DFT results

* GeGa₂Te₄ (I4̄m2), at the lattice parameters of GeSc₂Te₄: DFT-PBEsol average distance from each atom to its closest neighbor 2.822 Å, Ga-site bond length averaged over the 6 nearest neighbours 2.878 Å